Calculated properties

cubic Y2O3 [No. 206], Ca_Y defect, yttrium site having 6 oxygen neighbours, mean distance 2.28 Å, excess of spin-up over spin-down worth 1 μB at charge 0 and 0 μB at charge -1 by HSE06 hybrid DFT (remark: the same atoms are lower as another defect; such energies were too low in their lab check) -> vertical emission energy for recombination of a conduction band electron with the defect in charge state 0 3.79 eV
monoclinic HfO2, Fe_i defect, N↑ − N↓ equivalent to 4 μB at q = +2 and 3 μB at q = +1 by DD-r2SCAN (remark: such values missed their lab check) -> vertical emission energy for recombination of a conduction band electron with the defect in charge state +2 1.54 eV, optical ionization energy (vertical) for electron detrapping from charge +1 3.47 eV
zinc-blende AlAs [F-43m], Al on As's site, net spin 1 μB at charge -1 and 0 μB at charge -2 by DD-r2SCAN (remark: such values missed their lab check) -> vertical emission energy for recombination of a conduction band electron with the defect in charge state -1 0.31 eV, optical ionization energy (vertical) for electron detrapping from charge -2 0.86 eV, vertical emission energy for radiative hole capture at charge state -2 1.48 eV, E_abs for hole photoemission to the valence band from q = -1 (vertical) 2.03 eV
β-Ga2O3 [C2/m], Mo on Ga's site, on the Ga site with 6 O neighbours at a mean 2.00 Å, net spin 0 μB at charge +3 and 1 μB at charge +2, in a metastable form at charge +3 by HISS (remark: the host also self-traps holes; such values missed their lab check) -> vertical emission energy for radiative hole capture at charge state +2 0.25 eV, E_abs for hole photoemission to the valence band from q = +3 (vertical) 2.71 eV